DFT results

PBEsol run on Na5NiSO2 (space group P4/mmm), -2% biaxial strain in the (100) plane finished: electronic DOS in a window of about ±0.2 eV centered on the Fermi energy = 0.610 states/eV per atom, near-EF spin polarization = -100 %, largest local magnetic moment (spin contribution) = 0.769 μB, E(ε) − E(0) = 5.450 meV/atom, mean in-plane normal stress in the tension-positive convention = -2.396 GPa
PBE run on hcp Ru (space group P63/mmc) finished: electronic DOS in a window of about ±0.2 eV centered on the Fermi energy = 0.812 states/eV per atom, average Fermi velocity = 6.732 10⁵ m/s
PBEsol run on CaGa2 (space group P63/mmc), +2% biaxial strain in the (0001) plane, other dimensions held finished: electronic DOS in a window of about ±0.2 eV centered on the Fermi energy = 0.142 states/eV per atom, E(ε) − E(0) = 7.557 meV/atom, mean in-plane normal stress in the tension-positive convention = 2.818 GPa
PW91 run on TiTaNbSi3 (titanium tantalum niobium silicide) (space group I4mm) finished: electronic DOS in a window of about ±0.2 eV centered on the Fermi energy = 0.633 states/eV per atom
LDA run on intermetallic LiPb (space group P4/mmm) finished: electronic DOS in a window of about ±0.2 eV centered on the Fermi energy = 0.336 states/eV per atom, average Fermi velocity = 13.55 10⁵ m/s
r2SCAN run on B2 ScMg (space group Pm-3m) finished: electronic DOS in a window of about ±0.2 eV centered on the Fermi energy = 1.060 states/eV per atom, average Fermi velocity = 3.631 10⁵ m/s
PBE run on TiSi2 (titanium silicide) (space group Immm) finished: electronic DOS in a window of about ±0.2 eV centered on the Fermi energy = 0.457 states/eV per atom, average Fermi velocity = 5.960 10⁵ m/s
PBE run on GaGeSbSe4 (space group I-4m2) finished: electronic DOS in a window of about ±0.2 eV centered on the Fermi energy = 0.295 states/eV per atom
PBEsol run on ZrSiO4 (space group P4/mmm) (remark: doubtful) finished: electronic DOS in a window of about ±0.2 eV centered on the Fermi energy = 0.037 states/eV per atom
WC run on GeMo3C3Sn (space group P3m1) finished: electronic DOS in a window of about ±0.2 eV centered on the Fermi energy = 0.516 states/eV per atom
r²SCAN+D3(BJ)-ATM run on Ti (space group Fm-3m) finished: electronic DOS in a window of about ±0.2 eV centered on the Fermi energy = 1.532 states/eV per atom, average Fermi velocity = 3.583 10⁵ m/s, energy relative to the body-centred cubic (bcc) structure = -63.06 meV/atom
PBE run on intermetallic NiCu2 (space group I4/mmm), +1.6% biaxial strain parallel to (001), zero out-of-plane strain (remark: doubtful) finished: electronic DOS in a window of about ±0.2 eV centered on the Fermi energy = 0.696 states/eV per atom